Calculated properties

Crystal & Space group & Method & Elastic modulus C$_{44}$ [GPa] & Poisson's ratio (Voigt–Reuss–Hill average) & Aggregate compressional wave velocity V$_{P}$ [km/s] & Speed of sound (shear waves, polycrystal) [km/s] & Debye temperature Θ$_{D}$ from the average sound velocity [K] \\
\hline
TaPd$_{2}$Al & P6$_{3}$/mmc & PET-OMAD-S (machine-learned potential) & 62.43 & 0.325 & 5.085 & 2.588 & 344.4 \\